Calculated properties

We ran vdW-DF2 on CaCuAs [P6_3/mmc, #194] and found that its density of states within about 0.2 eV of the Fermi energy is 0.034 states/eV per atom.
When body-centered cubic Ta (+3.38% shear strain between [001] and [110]) is calculated with vdW-DF2, the density of states within about 0.2 eV of the Fermi energy is 1.492 states/eV per atom, the ⟨vF⟩ is 5.459 10⁵ m/s, the strain energy is 4.194 meV per atom and the τ is 2.095 GPa.